Computed values

HSE06-D3(BJ)//r²SCAN+rVV10 with a ωB97M-V cluster correction run on (2×1)-reconstructed Si(100) surface with each dimer atom capped by a single H, etch step (*Si)2(*SiH)Si• + NF3(g) → (*Si)2(*SiH)SiF + NF2(g) (the dangling bond taking F from NF3), 1.18 nm² slab model (remark: r2SCAN+rVV10 missed its lab check on barriers; semilocal DFT tends to lower or remove radicals' barriers) finished: activation barrier (from the adsorbed state) = 0.34 eV, transition-state energy (relative to the separated reactants) = 0.22 eV, reverse barrier (from the adsorbed products) = 3.68 eV, overall barrier (largest rise from any state to a later one, desorption included) = 0.34 eV
RPBE//r²SCAN+rVV10 run on hydroxylated bixbyite In2O3(111), with 3.4 bridging OH per nm², reaction OH* + MeOH → OMe* + H2O (surface group's replacement), 1.78 nm² cell (remark: not checked against measurements; the barrier may be largely the molecule's release from another site) finished: activation barrier (from the adsorbed state) = 0.60 eV, transition-state energy (relative to the separated reactants) = 0.16 eV, reverse barrier (largest rise from a minimum to a saddle) = 0.40 eV, overall barrier (largest rise from any state to a later one, desorption included) = 0.61 eV
rev-vdW-DF2//r²SCAN+rVV10 run on OH-covered a-SiO2 with 4.1 OH sites per nm², reaction O-H* + O-InCl2* → (O)2InCl* + HCl (later ligand exchange; following O-H* + InCl3 → O-InCl2* + HCl; the grafted In is bonded to one O and one OH of the surface), lateral cell size 1.45 nm² (remark: r2SCAN+rVV10 missed its lab check on barriers; may be largely strain; one patch of a glass that a learned potential made; the saddle may be that of another motion) finished: activation barrier = 1.39 eV, reverse barrier (from the adsorbed products) = 0.09 eV, overall barrier (largest rise from any state to a later one, desorption included) = 1.57 eV
r²SCAN+rVV10 run on clean Si0.75Ge0.25(001)-2×1, strained to the lattice of Si (−1.0%), reaction Se (adatom) + Si (top layer) → Se (top layer) + Si (adatom) (an adatom's exchange into the top layer), 2.36 nm² cell (remark: not checked against measurements; a bare dimer is flat rather than buckled in some state; one random arrangement of the alloy) finished: activation barrier = 1.68 eV, reverse barrier = 1.28 eV